Computed values

When the initial uptake of HfCl4 with no inhibitor on bare Co(0001) vs. a-SiO2 (4.1 OH/nm²) (precursor partial pressure 10 Pa) is calculated with transition-state theory on rev-vdW-DF2//r²SCAN+rVV10 (no better than guessing on published processes) (remark: this method missed its lab check on sticking probabilities; first steps on ideal surfaces, not a film's selectivity; one patch of a glass that a learned potential made; the slab has a lower form; this approach missed its lab check on selectivity; uptake on Co(0001) may be too high), the log10 of the uptake rate ratio of Co(0001) to SiO2 at 150 °C is 0.1 and the log10 of the uptake rate ratio of Co(0001) to SiO2 at 250 °C is 0.4.